First-principles data

Compound; Symmetry; Case; Method; Remark; Result
Sr₂CoB₂O₆; C2/m, no. 12; -; r²SCAN+rVV10; not the ground state; maximum site-projected spin moment 2.648 μ_B
AgCu₈; I4/mmm, no. 139; In replacing Ag (In_{Ag}), on 1 of 5 sublattice sites; mBEEF; doubtful: it includes the strain energy of another functional's geometry; substitutional energy -0.24 eV
Ir2Ni4GaSi; P-4m2; Ge substituting for Si, 1 in 4; GGA-PBEsol; -; "D(E) averaged from about 0.4 eV below to about 0.4 eV above E_F 1.035 states/eV per atom; degree of spin polarisation around E_F -19.57 %; cell spin magnetic moment 5.964 μ_B; maximum site-projected spin moment 0.470 μ_B"
Fe2Pt5Pd5; C2/m; -; r²SCAN+rVV10; -; "D(E) averaged from about 0.4 eV below to about 0.4 eV above E_F 0.786 states/eV per atom; degree of spin polarisation around E_F -17.01 %; maximum site-projected spin moment 3.558 μ_B"
(0 1 0)-oriented K₂PbSSe surface; P2₁/m, no. 11; film thickness 6.5 Å; HISS; -; calculated smallest direct gap 3.024 eV
Hf3Ta2NbC6; P-3m1; -; PBEsol+DMFT; -; "largest local d moment surviving at long times in the paramagnet 0.026 μ_B; max. instantaneous d moment 1.648 μ_B"
YRhAl₄Ge₂; R-3m, no. 166; -; r²SCAN; -; "cell parameter a 4.094 Å; c-axis length 31.62 Å"
(1 1 0)-oriented Zr₃Fe surface; P4/mmm, no. 123; film thickness 9.0 Å; GGA-PBEsol; -; "average nearest-neighbor distance ⟨d_NN⟩ 2.670 Å; distance between the top and bottom atomic planes of the slab 6.713 Å; shortest interatomic distance d_min 2.518 Å"
RbBrF₂; P6₃/mmc, no. 194; Te replacing Br (Te_{Br}), on 1 of 8 sublattice sites; r²SCAN; doubtful: two programs disagree under PBEsol; maximum site-projected spin moment 0.463 μ_B
cubic CaSiO₃ perovskite; Pm-3m, no. 221; Sr replacing Ca (Sr_{Ca}), on 1 of 8 sublattice sites; HISS; -; "calculated widest gap in the density of states around E_F 7.192 eV; calculated E_gap (HOMO-LUMO) 7.192 eV"
SnGe3Si; Cm; As substituting for Ge (site 4 of 6), 1 in 18; r²SCAN; -; "cell parameter a 13.61 Å; b 4.138 Å; c-axis length 10.07 Å; mean distance between the dopant and its 4 nearest neighbours 2.531 Å; volumetric strain based on volume per atom 1.047 %"
CaSc₂Cu₉; C2/m, no. 12; neutral Sc-on-Cu antisite (Sc_{Cu}) (site 3 of 3), 36-atom supercell; HSE; doubtful: the k-mesh, or the interpolation on it, may be too coarse; D(E) averaged from about 0.4 eV below to about 0.4 eV above E_F 0.469 states/eV per atom
(10-10)-oriented MgCuAs surface; P6₃mc, no. 186; film thickness 14.2 Å; r²SCAN+rVV10; -; work function Φ 4.56 eV
Y₃Sc₃P₂As₃Sb; Cm, no. 8; -; HSE; -; calculated band gap 0.00 eV
(1 1 0)-oriented Si₂CGe surface; Fmm2, no. 42; film thickness 8.1 Å; r²SCAN; -; VBM depth below vacuum 4.70 eV
In₅GaTeSe₅; Cm, no. 8; free-standing 2D crystal, 1L nanosheet; PET-MAD-S 1.6+D3(BJ) (machine-learned potential); -; ΔH_f -0.56 eV per atom